antifluorite disodium telluride by LDA → calculated band gap 2.07 eV